Simulation summary

Calculations on the reaction MoCl5 → MoCl4* + Cl* on amino-functionalized HfO2(001) (monoclinic phase, μ-NH2 coverage 3.8/nm², μ-OH coverage 3.8/nm²) (1.06 nm² periodic slab, gas held at 10 Pa) with transition-state theory on r²SCAN+rVV10 (remark: this method missed its lab check on sticking probabilities; a higher saddle may lie on the way; an unconfirmed saddle; the adsorbed molecule has a nearly broken bond; the product can fall back, so it assumes a further step that takes 1 s; the saddle may be that of another motion; the slab has a lower form; with estimated vibrations) yield a log10 of the net turnover frequency in s⁻¹ at 150 °C, neglecting competing reactions of 0.3, a log10 of the net turnover frequency in s⁻¹ at 250 °C, neglecting competing reactions of 0.3, a log10 of the net turnover frequency in s⁻¹ at 350 °C, neglecting competing reactions of 0.2 and a log10 of the net turnover frequency in s⁻¹ at 450 °C, neglecting competing reactions of -1.2.
With transition-state theory on r²SCAN+rVV10, we obtain for bis(cyclopentadienyl)ruthenium adsorbed on NH/TiN(111) (1 ML, adsorbed at the next-layer N sites) (0.93 nm² periodic slab, gas held at 10 Pa) (remark: not checked against measurements) a log10(θ) at adsorption-desorption equilibrium for the intact molecule, 250 °C, reactions ignored of -7.1.